{"formula": "strontium monoxide", "sg": "P63/mmc", "experiment": "SrO (Fm-3m): band gap = 5.8 eV", "xc": "GLLB-SC", "theoretical band gap [eV]": 6.46}
{"formula": "AuPSe4", "sg": "P-1", "xc": "PBE0-1/3", "theoretical band gap [eV]": 2.82}
{"formula": "SnSi3Ge4", "sg": "R3m", "xc": "HSE12s+SOC", "theoretical band gap [eV]": 0.28}
{"formula": "BeCdSi2P4", "sg": "I-4", "case": "on the lattice of BeZnSi2P4", "xc": "PBEsol+D3(BJ)", "theoretical band gap [eV]": 1.17}